First-principles data

* PoSe3 [#229], (001) plane strained biaxially by +1.5%: DFT (r2SCAN) volume per atom 26.5 A^3/atom
* rock-salt CaO [#225]: HSE06+BSE index of refraction at 589 nm (excitons included) 1.988; vs expt.: refractive index 1.837 (single crystal, at 589 nm, 298 K)
* CoV [#221], -0.5% [110] uniaxial strain: OFR2 density of states within about 0.2 eV of the Fermi energy 0.718 states/eV per atom, average electron speed at the Fermi level 2.817 10⁵ m/s, spin polarization near the Fermi level 71.60 %, largest local spin magnetic moment μ_spin 1.301 Bohr magnetons, ΔE vs. the undeformed cell 0.296 meV per atom, uniaxial tensile stress (negative in compression) -1.201 GPa
* PbSe3TeZn3 [#25]: DFT (PBEsol) reciprocal of the direction-averaged inverse hole effective mass 0.744 mₑ